Simulation summary

Formula	Space group	Case	Theory	Remark	Result
elemental silicon	No. 227	(111) cleavage through a layer of substitutional Te on Si sites, tellurium sheet concentration 1.95/nm², equivalent to 1 in every 4 primitive planar cells, neutral supercell, split at an interlayer distance of 2.36 Å	PBEsol on rescaled r²SCAN geometries	not checked against measurements; may depend on the slab's thickness; less certain, as the guest may lift the face's reconstruction	change in relaxed ideal work of fracture per Te atom (energy at the new surface minus that in the bulk, negative if embrittling) -2.49 eV; relative change in relaxed work of separation with respect to the pure crystal -27.5 %; relaxed W_sep (total for the two surfaces) 2.06 J/m2
clean Ru(0001)	-	MoO2Cl2 adsorbed on a full inhibitor layer of acetylacetone (enol) (bound by Hacac → C5H7O2* + ½ H2; 2.5 per nm²), simulation cell cross-section 1.57 nm²	transition-state theory on r²SCAN+rVV10	not checked against measurements; with estimated vibrations	Arrhenius desorption activation energy of the intact molecule at 400 °C 1.07 eV; log10 A (s⁻¹), molecular desorption, 400 °C 17.4; log10(k_des/s⁻¹) for molecular desorption at 250 °C 7.1; log10(k_des/s⁻¹) for molecular desorption at 400 °C 9.4; log10(k_des/s⁻¹) for molecular desorption at 550 °C 10.8
HfF4(100)	-	ligand transfer F* + GeCl4 → Cl* + GeFCl3, which hands Cl to a top Hf atom (originally bonded to 6 F), 1.52 nm² cell	RPBE//r²SCAN+rVV10	not checked against measurements	adsorption energy before reaction (negative if bound) 0.62 eV; energy change of reaction, separated reactants to products after desorption 0.45 eV; ΔE_rxn (separated reactants → adsorbed products, before desorption) 1.14 eV; product desorption energy -0.69 eV
amorphous SiO2 with a surface OH density of 4.1 nm⁻²	-	F atom (bonded to Si) of intact adsorbed SiF2, surface concentration Γ = 0.69 nm⁻²	r²SCAN ΔSCF on r²SCAN+rVV10 geometries	not checked against measurements; one small patch, and a learned potential made the glass; the surface is metastable, as it has a lower form; at best metastable, as a reacted form is lower	E_B(F 1s) − E_B(F 1s, F bonded to Si in SiF2 gas) -1.97 eV; F 1s initial-state shift vs. Si-bound F in SiF2(g) -1.05 eV; screening contribution to the F 1s binding energy shift with respect to F bound to Si in gaseous SiF2 -0.92 eV
interstitial H in amorphous In-Ga-Zn oxide (In:Ga:Zn = 1:3:2)	-	168-atom sample no. 4	r²SCAN + transition-state theory	a learned potential made the glass; the activation energy is too high, to judge by measurements	log10 of the defect diffusivity in cm²/s, charge +1, 100 °C -18.3; log10 of the defect diffusivity in cm²/s, charge +1, 200 °C -14.7; log10 of the defect diffusivity in cm²/s, charge +1, 300 °C -12.4; log10 of the defect diffusivity in cm²/s, charge +1, 400 °C -10.8
rearranged F-containing amorphous HfO2 after adsorption of 1.7 HF/nm²	-	1.20 nm^2 surface supercell	r²SCAN+rVV10	a rebuilt layer, which a real surface needn't reach; from a provisional projection; one patch of a glass that a learned potential made	average ICOHP of the H-O bonds for added H coordinated to 1 O -8.99 eV; ICOBI-derived mean bond order of H–O bonds formed by added H having 1 O in the first coordination shell 0.74
one H atom captured by and sitting in an O vacancy of amorphous InGaZnO4	-	H attached to both Ga (1.62 Å) and In (1.81 Å), 2.25 Å from the closest O, charge state q = -1	r2SCAN	a learned potential made the glass; this method's wavenumbers just missed their lab check	highest hydrogen mode frequency, harmonic 2006 1/cm; Bader charge of H -0.47 e
CH2N(ads) → CH2(ads) + N(ads) on the Mo(111) surface	-	-	harmonic transition-state theory on optB88-vdW//rev-vdW-DF2	the same calculation in rev-vdW-DF2 missed its lab check on barriers	log10 of the rate constant of the forward reaction in s⁻¹ at 200 °C 5.7; log10 of the rate constant of the forward reaction in s⁻¹ at 300 °C 7.0; log10 of the rate constant of the forward reaction in s⁻¹ at 400 °C 8.0; log10 k_b (s⁻¹ per site, unit coverages) at 300 °C 1.5
indium(III) phosphide	-	Si on the In site (Si(In)), minimum-energy configuration at every charge state	HSE06	-	formation energy change ΔE_form at the VBM for defect charge +1 and a -1.5% hydrostatic change in cell volume -104 meV; formation energy change ΔE_form at the VBM for defect charge +1 and a +1.5% hydrostatic change in cell volume 100 meV; strain-induced shift in formation energy under -2% in-plane biaxial strain on (001), q = +1, E_F = E_VBM -54 meV; strain-induced shift in formation energy under +2% in-plane biaxial strain on (001), q = +1, E_F = E_VBM 252 meV; formation energy relative to the unstrained crystal at -1% strain under [110] uniaxial stress, charge +1, Fermi energy at the valence band edge 20 meV; formation energy relative to the unstrained crystal at +1% strain under [110] uniaxial stress, charge +1, Fermi energy at the valence band edge 63 meV
the aqueous cleavage of the B-O bond of B(OH)2-OSi(OH)3 (a cluster model of borosilicate glass) by H3PO4	-	2 further explicit waters, etchant at 1 mol/L, associative path	ωB97M-V/SMD//B3LYP-D4	this method missed its lab check; the change with temperature is unreliable	Gibbs free energy of activation ΔG‡ at 80 °C for the greatest climb from the reactants or any previously reached minimum 65.8 kJ mol⁻¹; log10 of the pseudo-first-order Eyring rate constant per bond in s⁻¹ at 80 °C and 1 mol/L etchant 3.1; Gibbs free energy of activation ΔG‡ at 160 °C for the greatest climb from the reactants or any previously reached minimum 82.5 kJ mol⁻¹; log10 of the pseudo-first-order Eyring rate constant per bond in s⁻¹ at 160 °C and 1 mol/L etchant 3.0
RhO(CH2CHCHCH2)(ads) → Rh(CH2CHCHCH2)(ads) + O(ads) on the Rh(211) surface	-	-	RPBE//rev-vdW-DF2	this method puts whole depositions too far uphill	reaction energy relative to isolated adsorbed species, without coadsorbate interactions -0.48 eV
amorphous In-Ga oxide (In:Ga = 2:1)	-	In atom (bonded to 6 O at 2.08 to 2.27 Å), defect-free, quenched sample 2	r²SCAN with semicore states	such values missed their lab check, which had only other elements; a learned potential made the glass	¹¹⁵In NQCC (C_Q) -194 MHz
SiC	P63mc	Al on Si's site at the C core of the basal 30° Shockley partial, 4H polytype, Burgers vector 1/3⟨1-100⟩, line along ⟨11-20⟩, glide plane (0001), core structure: glide set, with its core atoms paired along the line, one defect per 12.3 Å of line	HSE06 on r²SCAN geometries	the same calculation in r2SCAN missed its lab check in Si	defect–dislocation binding energy for q = -1, positive for attraction 0.38 eV